First-principles data

formula, symmetry, case, theory, remark, result
Al5C3N, "P6_3/mmc, No. 194", -, "HSE06 with spin-orbit coupling where it matters, over all directions", -, electron effective mass 0.36 electron masses
Mg3Al2Si3O12, "Ia-3d, No. 230", -, r2SCAN meta-GGA, -, change of the mean refractive index with pressure -0.18 10⁻³ per GPa; largest stress-optic coefficient 1.71 per TPa; largest acousto-optic figure of merit for longitudinal sound 0.09 10⁻¹⁵ s³/kg; largest Brillouin figure n⁷p²/ρv 1.3 10⁻⁹ m² s/kg
Fe3Pt, "Pm-3n, No. 223", -, GGA-PBEsol, -, phonon-limited resistivity at 300 K along the best direction 6.35 μΩ cm; mean spin polarisation of a current that phonons alone scatter 97 %; size of the mean spin polarisation of a current that phonons alone scatter 97 %; largest spin polarisation along any direction of a current that phonons alone scatter 97 %
TaRuOsIn, "F-43m, No. 216", -, HSE06 hybrid DFT, -, theoretical band gap 0.32 eV
Li3AgPb2Te4, "P3m1, No. 156", -, "Meep, on r2SCAN+rVV10 with the gap of HSE06", -, wire-grid extinction ratio at 365 nm 42.2 dB; wire-grid transmittance at 365 nm 63 %
Pr4W8Si8C3, "P4/mmm, No. 123", -, r2SCAN meta-GGA, -, formation energy -0.40 eV per atom
Fe2Al2Sb2O9, "Pbam, No. 55", -, r2SCAN+U, -, largest atomic moment 3.73 μB; magnetisation 0.00 T; lead of parallel spins over the best other order -130 meV per magnetic atom
Zn5Ga12O2N14, Imm2, -, r2SCAN meta-GGA, -, shear modulus 33.1 GPa; Young's modulus 89.8 GPa
Ca3Bi2Sc3Se4, "P-3m1, No. 164", (01-13) face, r2SCAN+rVV10, -, work function 2.92 eV
AgZnIn4, "P4/nbm, No. 125", -, "r2SCAN, for the best-conducting or the mean polarisation", -, energy of the lowest plasmon for the best-conducting or the mean polarisation 10.97 eV
Tl8Cd3Zn9Te16, "P2, No. 3", -, HSE06 hybrid DFT, -, theoretical band gap 1.18 eV
TiV4C4, C2/m, -, GGA-PBEsol, -, shear modulus 173 GPa; Young's modulus 418 GPa
Sc2Ti4O11, "C2/c, No. 15", -, r2SCAN meta-GGA, -, volume 10.7 Å³ per atom
ZnMo3Se4, "P1, No. 1", -, r2SCANh, -, theoretical least direct gap 1.71 eV; theoretical band gap with spin-orbit coupling 1.48 eV; density 6.92 g/cm³; energy above competing phases 25 meV/atom
ScSe2, "C2/m, No. 12", -, r2SCAN meta-GGA, -, shear modulus 28 GPa; Young's modulus 69 GPa
YTaRu4Sn2, "P4/mmm, No. 123", temperature: 300, "Boltzmann equation in PET-MAD, on a structure that the potential relaxed and DFT didn't", without scattering by electrons, mean lattice thermal conductivity at 300 K by the Boltzmann equation in a learned potential 13.66 W/(m K); lattice thermal conductivity in its best direction at 300 K by the Boltzmann equation in a learned potential 15.43 W/(m K); lattice thermal conductivity in its worst direction at 300 K by the Boltzmann equation in a learned potential 10.11 W/(m K); ratio of the best direction's lattice thermal conductivity to the worst's at 300 K by the Boltzmann equation in a learned potential 1.53; mean lattice thermal conductivity with one isotope of each element at 300 K by the Boltzmann equation in a learned potential 15.40 W/(m K); lattice thermal conductivity along a at 300 K by the Boltzmann equation in a learned potential 15.43 W/(m K)